ilmenite cadmium titanate (R-3), gap: G0W0, wavelength: 633, pitch: 285, height: 316 / Meep, on r2SCAN with the gap of G₀W₀@r2SCAN / efficiency of a flat lens's zone at 633 nm 38.3 %
tetragonal PTO (P4mm) / r2SCAN with the gap of HSE06, with independent particles / film's extinction coefficient k at 248 nm 0.83 / film's refractive index n at 248 nm 3.17
ordered Ba1.5Sr0.5MgTeO6 (R3m), (01-12) slab / r2SCAN / surface energy 1.2 J/m²
FeCo2 (P4/mmm) / r2SCAN / formation energy -0.1 eV per atom
chalcopyrite silver aluminum telluride / r2SCAN, from the elastic constants / longitudinal sound speed of a polycrystal 3.66 km/s / shear sound speed of a polycrystal 1.82 km/s / Debye temperature from the elastic constants 192 K
HgCd2O3 (R-3m) / r2SCAN / volume 15 Å³ per atom
Bi6MoO12 (R-3) / r2SCAN / volume 15 Å³ per atom
baddeleyite-type niobium oxynitride (P2_1/c) / HSE06 / formation energy -1.8 eV per atom
PrPd2O4 (I4_1/a) / r2SCAN / bulk modulus 159 GPa
CaIn10O16 (R3m) / r2SCAN / lattice thermal conductivity in its best direction at 300 K by the Boltzmann equation in r2SCAN 5.88 W/(m K)
YHg (Pm-3m) / r2SCAN / net magnetic moment 0.0 μB per atom
La4HfN5 (C2/m) / r2SCAN / volume 17 Å³ per atom
α-quartz beryllium fluoride (P3_121), temperature: 300 / Boltzmann equation in the hybrid HSE06 / mean lattice thermal conductivity at 300 K by the Boltzmann equation in HSE06 1.99 W/(m K) / lattice thermal conductivity in its worst direction at 300 K by the Boltzmann equation in HSE06 1.75 W/(m K) / ratio of the best direction's lattice thermal conductivity to the worst's at 300 K by the Boltzmann equation in HSE06 1.40 / mean width of the phonons, as a share of their frequency, at 300 K by the Boltzmann equation in HSE06 6.50 % / share of the lattice thermal conductivity that is tunnelling between modes at 300 K by the Boltzmann equation in HSE06 28.00 %
IrTe6I3 (R-3c), temperature: 600, bands: hse06, carriers: holes, doping: 19 / AMSET without the carriers' screening of phonons (r2SCAN's bands fitted to HSE06's, with spin-orbit coupling) / share of polar phonons in the pure crystal's scattering of holes at 600 K 89 % / rate at which polar phonons scatter holes in the pure crystal at 600 K 167.8 per ps / conductivity with 10¹⁹ holes per cm³ at 600 K by AMSET 17 S/cm / Seebeck coefficient with 10¹⁹ holes per cm³ at 600 K by AMSET 451 μV/K
Zr2AsSe (R3m) / r2SCAN / bulk modulus 118 GPa
Y12Cu5In (Immm) / r2SCAN / formation energy -0.2 eV per atom
L10 NiPt, (100) slab / r2SCAN / work function 4.7 eV
ordered SrZr0.25Ti0.75O3 (I4mm) / r2SCAN with the gap of HSE06, with independent particles / highest principal long-wave refractive index 2.13 / energy of the single oscillator that stands for its dispersion 7.9 eV
Fe5Sn (P-3m1) / r2SCAN+rVV10 / width of the hyperbolic range of photon energy 0.00 eV / chroma C* 4 / lightness L* 77 / redness a* 3 / yellowness b* 3 / least plasma energy over polarisations 5.00 eV
SrLa2O4 (Fd-3m) / phonons at Γ and the response to a field (r2SCAN) / static permittivity, as AMSET was given it 16.8 / polar phonon's effective energy 59 meV
MgBe2Te3 (Imm2), temperature: 300 / r2SCAN+rVV10 / lattice thermal conductivity along c at 300 K by the Boltzmann equation in r2SCAN 19.72 W/(m K)
DyScS3 (Pnma), (121) slab / r2SCAN / surface energy 0.7 J/m²
PtVO4 (I41md), (310) surface / r2SCAN / surface energy 1.0 J/m²
tungstenite (tungsten disulfide) (P6_3/mmc) / optB86b-vdW / formation energy -0.9 eV per atom [lab value: formation enthalpy = -259.4 kJ/mol (hexagonal, 298 K)]
EuLu2O4 (Pnma) / HSE06 / theoretical band gap 2.1 eV
potassium ozonide (I4/mcm) / r2SCAN+U / density 2.21 g/cm³ / energy above competing phases 3 meV/atom
ZnBe2Te3 (Cc), (33-1) slab / r2SCAN+rVV10 / surface energy 0.5 J/m²
NbWB (Cmcm) / r2SCAN / theoretical band gap 0.0 eV
chalcopyrite copper aluminum disulfide / LDA / shear modulus 39 GPa / Young's modulus 103 GPa
CaMnGeO4 (Pnma) / r2SCAN+U / volume 13 Å³ per atom
Sb2Se2S (Pnma), (301) slab / r2SCAN+rVV10 / surface energy 0.3 J/m²
HgGa2Se3 (P2_1/m), (30-1) slab / r2SCAN / surface energy 0.1 J/m²